Calculated properties

| Formula | Space group | System | Functional | Result |
|---|---|---|---|---|
| MoNiSi(110) | F-43m, No. 216 | 3.9 Å film | PBEsol | mean NN distance 2.329 Å; vertical distance between the film's topmost and bottommost nuclei 2.099 Å; min. internuclear distance 2.301 Å |
| GeBrI | P3m1 | sheet, 1 layer | rev-vdW-DF2 | mean NN distance 2.899 Å; distance between the outermost atomic planes 3.384 Å; a-axis lattice constant 4.129 Å |
| TiPtSi2(100) | Pmn21, No. 31 | 6.1 Å film | PBE | mean NN distance 2.511 Å; vertical distance between the film's topmost and bottommost nuclei 4.317 Å; min. internuclear distance 2.443 Å |
| Si2CGe | P3m1 | (11-20) surface, 5.2 Å film | PBE | mean NN distance 2.003 Å; vertical distance between the film's topmost and bottommost nuclei 4.652 Å; min. internuclear distance 1.800 Å |
| vacancy-ordered double perovskite cesium hexabromoplatinate(110) | - | 11.7 Å film | r²SCAN | mean NN distance 2.769 Å; vertical distance between the film's topmost and bottommost nuclei 11.09 Å; min. internuclear distance 2.481 Å |
| ordered PbS0.5Se0.5(11-20) | R-3m, No. 166 | 8.5 Å film | PBEsol | mean NN distance 2.761 Å; vertical distance between the film's topmost and bottommost nuclei 6.295 Å; min. internuclear distance 2.726 Å |
| Ru2N(11-20) | R-3m, No. 166 | 4.1 Å film | PBE | mean NN distance 1.863 Å; vertical distance between the film's topmost and bottommost nuclei 4.149 Å; min. internuclear distance 1.828 Å |
| PtNiCuAl2(11-20) | P3m1, No. 156 | 6.1 Å film | PBEsol | mean NN distance 2.431 Å; vertical distance between the film's topmost and bottommost nuclei 4.122 Å; min. internuclear distance 2.344 Å |
| PdAu | - | (001) surface slab, about 12 Å thick ({111} on the underlying cubic axes), with Pt for the outermost Pd | PBEsol | mean NN distance 2.783 Å; distance between the outermost atomic planes 9.350 Å; substituent–host nearest-neighbor distance in the film 2.767 Å |
| TiNbO4 | - | (100) surface slab, about 10 Å thick ({110} on the underlying tetragonal axes), with S for the outermost O | PBEsol | mean NN distance 2.005 Å; distance between the outermost atomic planes 10.43 Å; substituent–host nearest-neighbor distance in the film 2.317 Å |
| CaCd2C3N6 | C2/m | (010) surface, 5.3 Å film | r²SCAN | mean NN distance 1.481 Å; vertical distance between the film's topmost and bottommost nuclei 3.606 Å; min. internuclear distance 1.222 Å |
| 3R-NbS2 | R3m | sheet, 3 layers | PBE+D3(BJ) | mean NN distance 2.466 Å; distance between the outermost atomic planes 14.99 Å; average layer spacing d_avg 5.923 Å |
| ordered NbAs0.5P0.5(010) | Pc, No. 7 | 4.8 Å film | PBEsol | mean NN distance 2.507 Å; vertical distance between the film's topmost and bottommost nuclei 4.029 Å; min. internuclear distance 2.432 Å |
| AuAg | - | (11-20) surface slab, about 7 Å thick, with Zn for the outermost Ag | PBEsol | mean NN distance 2.671 Å; distance between the outermost atomic planes 5.492 Å; substituent–host nearest-neighbor distance in the film 2.627 Å |
| indium monosulfide | P63/mmc, No. 194 | two-dimensional structure, 3 layers | PBE+D3(BJ) | mean NN distance 2.536 Å; distance between the outermost atomic planes 21.37 Å; average layer spacing d_avg 8.091 Å |
| CdZnSeTe(11-20) | P3m1, No. 156 | 8.7 Å film | PBE | mean NN distance 2.563 Å; vertical distance between the film's topmost and bottommost nuclei 7.538 Å; min. internuclear distance 2.434 Å |